First-principles data

Formula	Space group	Case	Method	Remark	Result
Σ3 (111)[1-10] symmetric tilt grain boundary in CsCl-type RuAl	-	-	r²SCAN	not checked against measurements	ideal work of separation 4.41 J m-2
gas-phase dissociative ionization e⁻ + RhMe(CO)3 → RhMe(CO)2⁺ + CO + 2 e⁻	-	-	r2SCAN-D4//ωB97X-D3(BJ)	not checked against measurements	thermodynamic threshold energy at 0 K 9.68 eV
the gas-phase reaction CoCp(CO)2 + Si(OH)4 → Co(OSi(OH)3)(CO)2 + CpH	-	second reactant: a molecular model of a silanol, in a model with no Si-H; surface modeled: silica	transition-state theory with Eckart tunneling on PW6B95-D3(BJ)//ωB97X-D3(BJ)	not checked against measurements; needs a change of spin, so may be far slower	log10 k (k in cm³ molecule⁻¹ s⁻¹, 100 °C, triplet path, high-pressure limit) -27.2; log10 k (k in cm³ molecule⁻¹ s⁻¹, 200 °C, triplet path, high-pressure limit) -24.5; log10 k (k in cm³ molecule⁻¹ s⁻¹, 300 °C, triplet path, high-pressure limit) -22.7; log10 k (k in cm³ molecule⁻¹ s⁻¹, 400 °C, triplet path, high-pressure limit) -21.4
gas-phase reaction Ti(OiPr)4 + H2O → Ti(OH)(OiPr)3 + iPrOH	-	-	ωB97M-V//PBE0-D3(BJ)	not checked against measurements	enthalpy of reaction at 298 K 15.0 kJ mol⁻¹; Gibbs free energy of reaction at 298 K and 1 bar 3 kJ mol⁻¹; Gibbs free energy of reaction at 500 K and 1 bar -8 kJ mol⁻¹; Gibbs free energy of reaction at 700 K and 1 bar -20 kJ mol⁻¹
otherwise hydrogen-saturated 2×1 silicon (001) surface	-	band of the rock of SiH3 bonded to Si (mixed with the motion of the slab's own bonds; 4 modes per cell) at the reacting site after the step Si2H6(g) → SiH3* + SiH3* (at the two atoms of one dimer (bare Si and bare Si)), 2.4 nm² cell	r2SCAN+rVV10	the product may have lower forms	harmonic band position averaged over modes with intensities as weights 522 cm-1; ν̃_harm with H replaced by ²H 413 cm-1
reaction CF3OCH3(g) → CH3OCF2(g) + F(g)	-	parent molecule: methyl trifluoromethyl ether	ωB97M-V//ωB97X-D3(BJ)	not checked against measurements	bond strength (BDE, 0 K) 5.51 eV
gaseous IrHF2	-	name: difluorohydridoiridium	ωB97X-D3(BJ)	-	Hirshfeld charge q(Ir) 0.37 e; Hirshfeld charge q(H) 0.04 e; Hirshfeld charge q(F) per atom -0.20 e; unpaired spin population on iridium from Hirshfeld analysis 1.57; unpaired spin population on hydrogen from Hirshfeld analysis 0.00; Hirshfeld Nα − Nβ for each F atom 0.22
interstitial H in a non-crystalline In-Ga-Zn mixed oxide (In:Ga:Zn = 3:2:1 by moles of metal)	-	charge +1, as a hydroxyl whose O is bonded to Ga at 2.04 Å, In at 2.22 Å, In at 2.41 Å, with the next O 2.48 Å from H	r²SCAN	a learned potential made the glass; this method's wavenumbers just missed their lab check	calculated harmonic O-H stretch frequency 3632 cm-1; O–H bond length 0.972 angstrom; QB(H) 0.58 e
zinc-blende InP	F-43m	vacancy of P, charge +1, atom: In with 3 P at 2.60 to 2.65 Å and 1 In at 3.27 Å, 2.1 Å from the defect	PBEsol ΔSCF on r2SCAN geometries	such values missed their lab check, which had only other elements; one k-point can split like atoms by about 0.3 eV	In 3d core-electron binding energy shift (ΔCEBE) relative to the pristine lattice 0.13 eV
a-InGaZnO4	-	O atom (bonded to 2 In, 1 Ga and 1 Zn at 1.93 to 2.25 Å), defect-free, quenched sample 4	HSE06 on r2SCAN geometries	such values missed their lab check; a learned potential made the glass	C_Q(¹⁷O) 2.43 MHz
Ga(NMe2)3 adsorbed on bare β-Ga2O3(010)	-	coverage 0.73 per nm², intact	rev-vdW-DF2//r2SCAN+rVV10	not checked against measurements; counts from the monomer, though the vapour can be largely dimers; the surface is metastable, as it has a lower form; at best metastable, as a reacted form is lower in r2SCAN+rVV10	adsorption energy (negative if bound) -4.37 eV
decomposition of chemisorbed or physisorbed CH3N to surface-bound CH3 and N on Si/Ti-terminated Ti5Si3(0001)	-	-	RPBE//rev-vdW-DF2	not checked against measurements; the program warned about an electronic state; its magnetic state may differ from rev-vdW-DF2's	reaction energy for separately adsorbed reactants and products -1.12 eV
single gas-phase pair of neutral Se and Tl atoms	-	lowest electronic state found, classical scattering by the repulsive part of the potential, by centre-of-mass energy	scalar-relativistic LDA	not checked against measurements	σm at 100 eV 4.99 Å²; σm at 300 eV 3.27 Å²; σm at 1000 eV 1.88 Å²; σm at 3000 eV 1.03 Å²
standard-density a-SiO2 network prepared by the bond-switch technique	-	one H2O molecule, at one cell's bottleneck, in a ring of 8 Si and 8 O atoms, centred 1.98 Å from the nearest atom of the undisturbed glass, closest contact H to O 1.60 Å	r2SCAN on r2SCAN+rVV10 geometries	not checked against measurements; the glass is a bond-switching model	percolation barrier for permeation through the glass, measured from the free gas 0.65 eV; energy barrier for diffusion along the easiest path through the glass (highest point minus lowest-energy site) 1.07 eV
O vacancy in amorphous In–Ga–O with a cation ratio In:Ga of 1:2	-	180-atom sample no. 2	r²SCAN	a learned potential made the glass; not checked against measurements	average site energy over all O sites, referenced to the lowest-energy configuration found, q = +2, local relaxation only 1.55 eV; spread (standard deviation) of the site energies over all O sites in charge state +2, each locally relaxed 0.69 eV
3C-SiC	F-43m	Co_Si	r2SCAN with HSE06 band edges	such peaks were too low in GaN; this method missed its lab check on levels	PL peak position for radiative hole capture by the 0 charge state 1.13 eV